Computed values

crystal & symmetry & system & expt. & functional & remark & result \\
\hline
Ag3AsO4 (silver arsenate) & P-43n & - & - & DFT (PBE) & - & electronic density of states near the Fermi level (within about 0.4 eV) 0.090 states/eV per atom \\
AgBa2Sb & Fm-3m & (110) facet, t_film = 11.6 Å & - & r2SCAN meta-GGA & - & IP 2.83 eV \\
rock-salt KCl & Fm-3m & (001) surface, 6.2 Å film & bulk KCl (Fm-3m): band gap 8.4 eV (direct) & HSE06 hybrid DFT & - & theoretical bandgap 6.15 eV \\
tetragonal lead titanate & P4mm & neutral lead antisite on the titanium site (Pb_Ti), 30-atom supercell, elemental reference states & - & DFT-LDA & doubtful: it includes the strain energy of another functional's geometry & defect formation energy 7.42 eV \\
PbBi2TiO6 & R3 & neutral Li interstitial, 30-atom cell & - & vdW-DF-C09 & - & net spin magnetization integrated over the cell 0.997 Bohr magnetons; largest local spin magnetic moment μ_spin 0.294 Bohr magnetons \\
ordered AlP0.75As0.25 & Cm & (010) facet, t_film = 7.9 Å & - & r2SCAN meta-GGA & - & surface energy per unit area 0.98 J/m² \\
MgHgZnTe3 & P3m1 & neutral Cu interstitial, 24-atom cell & - & WC & - & theoretical largest Eg near the Fermi energy 0.214 eV; theoretical electronic gap between occupied and empty levels 0.000 eV \\
ordered MoSe1.25Te0.75 & P3m1 & antimony substitutional on selenium (Sb_Se) (site 2 of 5), 1 of 15 replaced & - & PBE+D3(BJ) & - & substitution energy E_sub 1.68 eV \\